r2SCAN molecular dynamics run on surface obtained by adding 1.2 S atoms per nm² to bare Mo(110), recoil ejection of MoS from the surface, kick along the outward normal to the group MoS as a whole with ligands that it shared with its neighbours, which has 10 Mo-Mo and 3 S-Mo bonds to the surface and whose Mo lies 1.66 Å below the highest atom, 0.84 nm² cell at 0 K (remark: not checked against measurements) finished: outward kinetic energy of the emitted molybdenum atom far from the surface, estimated for a recoil of 10.77 eV = 0.15 eV, outward kinetic energy of the emitted molybdenum atom far from the surface, estimated for a recoil of 11.14 eV = 0.37 eV, outward kinetic energy of the emitted molybdenum atom far from the surface, estimated for a recoil of 11.91 eV = 0.52 eV, outward kinetic energy of the emitted molybdenum atom far from the surface, estimated for a recoil of 12.56 eV = 0.63 eV, outward translational energy of desorbed MoS (estimated, 16.18 eV recoil) = 4.28 eV